| formula | symmetry | system | method | remark | result |
|---|---|---|---|---|---|
| α-quartz SiO2 | P3221, trigonal | silicon self-interstitial, charge +1, spin 1/2, about C1 symmetry, nucleus: O with 2 Si at 1.59 to 1.60 Å, part of the defect, 3.18 Å from the atom with the most spin | PBEsol on HSE06 geometries | the state is in doubt | isotropic ¹⁷O hyperfine coupling a -6.34 MHz; axial ¹⁷O hyperfine coupling b (A∥ = a + 2b) -2.85 MHz; quadrupole coupling eQVzz/h of ¹⁷O -4.56 MHz; net spin on the atom (in its Voronoi cell) 0.015 electrons |
| gas-phase dissociation MoO2EtCl → MoO2Et + Cl | - | - | r2SCAN-D4//ωB97X-D3(BJ) | not checked against measurements | bond dissociation energy at 0 K 4.41 eV |
| gas-phase EI fragmentation MoCl2Br3 + e⁻ → [MoClBr3]⁺ + Cl + 2e⁻ | - | - | CCSD(T)//ωB97X-D3(BJ) | not checked against measurements; some of this molecule's thresholds have a large triples correction | thermochemical threshold energy at 0 K 10.32 eV |
| reaction Ni(CH3CH(CH2)NCHCHNCH(CH3)CH3)(iPr-dad)* → Ni(iPr-dad)* + CH3CH(CH2)NCHCHNCH(CH3)CH3* on Ni-terminated δ-Ni2Si(100) (axes b < a < c) | - | iPr-dad: 1,4-diisopropyl-1,4-diazabutadiene | RPBE//rev-vdW-DF2 | this method puts whole depositions too far uphill | reaction energy (each species adsorbed separately) -0.93 eV |